Simulation summary

With r2SCAN, we obtain for the (131) surface of Zr2Ni3Si4 (Cmce) (no spin) a work function of 4.6 eV.

Calculations on a LiLa7Ta7IO32(001) slab (P1) with r2SCAN yield a surface energy per unit area of 1.1 J/m².